Task: estimate the LDA result for the (11-20) surface plane of hexagonal Nb4B2SnS in P-6m2 (8.2 Å thick layer) (remark: doubtful: it includes the strain energy of another functional's geometry).
Answer: specific surface energy 2.87 J m-2

Q: What does r2SCAN+rVV10 give for the (11-20) surface plane of rhombohedral SrNiSi2 in R3m (7.8 Å thick layer)?
A: The specific surface energy is 1.07 J m-2.

Task: estimate the PBEsol result for the (100) surface plane of tetragonal YPt5Al2 in I4/mmm (8.1 Å thick layer).
Answer: specific surface energy 1.92 J m-2

Q: What does EAM (force field) give for the (10-10) surface plane of hexagonal Au5Al in P-62m (12.9 Å thick layer)?
A: The specific surface energy is 1.16 J m-2.

Q: What does BEEF-vdW give for the (010) surface of Au2Ag7Ga2 in C2/m (12.0 Å film) (remark: doubtful: it includes the strain energy of another functional's geometry)?
A: The specific surface energy is 0.92 J m-2.

Task: estimate the r2SCAN result for the (001) surface plane of cubic WPd12 in Im-3 (3.7 Å thick layer).
Answer: specific surface energy 1.86 J m-2

Q: What does HSE06 give for the (10-10) surface of PtNi5 in P-3m1 (6.6 Å film) (remark: doubtful: it includes the strain energy of another functional's geometry)?
A: The specific surface energy is 1.79 J m-2.

Q: What does WC give for the (100) surface of HfTi2Ga2 in P4/mbm (3.6 Å film) (remark: doubtful: it includes the strain energy of another functional's geometry)?
A: The specific surface energy is 2.19 J m-2.

Task: estimate the HSE06 result for the (010) surface plane of orthorhombic La6PtZn5 in Cmmm (7.8 Å thick layer) (remark: doubtful: it includes the strain energy of another functional's geometry).
Answer: specific surface energy 0.89 J m-2

Task: estimate the HSE06 result for the (11-20) surface plane of trigonal GaAl3P2As2 in P3m1 (3.9 Å thick layer).
Answer: specific surface energy 0.65 J m-2

Q: What does MACE-MPA-0 (machine-learned potential) give for the (110) surface plane of tetragonal La2AsTe in P4/mmm (12.5 Å thick layer)?
A: The specific surface energy is 0.47 J m-2.

Q: What does SOGGA give for the (110) surface plane of orthorhombic Y3RhPd2InSn2 in Amm2 (7.1 Å thick layer) (remark: doubtful: it includes the strain energy of another functional's geometry)?
A: The specific surface energy is 1.54 J m-2.

Q: What does rev-vdW-DF2 give for the (110) surface plane of monoclinic Sr3Rh4Zn2 in C2/m (8.0 Å thick layer) (remark: doubtful: it includes the strain energy of another functional's geometry)?
A: The specific surface energy is 1.11 J m-2.

Task: estimate the r2SCAN result for the (11-20) surface plane of rhombohedral Y4SeS2 in R-3m (3.8 Å thick layer).
Answer: specific surface energy 1.10 J m-2

Task: estimate the HSE06 result for the (11-20) surface plane of rhombohedral Y3C2 in R-3m (7.2 Å thick layer) (remark: doubtful: it includes the strain energy of another functional's geometry).
Answer: specific surface energy 1.45 J m-2

Q: What does r2SCAN give for the (100) surface of LaAu2Ag2 in I4/mmm (8.0 Å film)?
A: The specific surface energy is 1.08 J m-2.

Q: What does HSE12s give for the (001) surface plane of orthorhombic Ti5Ru6Al in Immm (12.9 Å thick layer) (remark: doubtful: it includes the strain energy of another functional's geometry)?
A: The specific surface energy is 3.26 J m-2.

Q: What does PBEsol give for the (110) surface plane of tetragonal Zr4AuIn3 in P4/mmm (11.0 Å thick layer)?
A: The specific surface energy is 1.48 J m-2.

Q: What does MACE-MPA-0 (machine-learned potential) give for the (110) surface plane of tetragonal Sc5CoNi4 in P4/mmm (6.6 Å thick layer)?
A: The specific surface energy is 1.29 J m-2.

Q: What does r2SCAN give for the (100) surface plane of orthorhombic YNiO3 perovskite (11.0 Å thick layer)?
A: The specific surface energy is 1.51 J m-2.

Q: What does PBEsol give for the (10-10) surface of Pd3Au3Ga2 in P-62m (18.3 Å film)?
A: The specific surface energy is 1.34 J m-2.

Task: estimate the PBEsol result for the (010) surface plane of monoclinic Sc6Te3SeS2 in C2/m (17.4 Å thick layer).
Answer: specific surface energy 1.11 J m-2

Q: What does EAM (force field) give for the (10-10) surface plane of hexagonal TaCo3 in P63/mmc (8.8 Å thick layer)?
A: The specific surface energy is 2.53 J m-2.

Task: estimate the r2SCAN result for the (100) surface plane of tetragonal Mo2RhNi in I4/mmm (7.5 Å thick layer).
Answer: specific surface energy 2.76 J m-2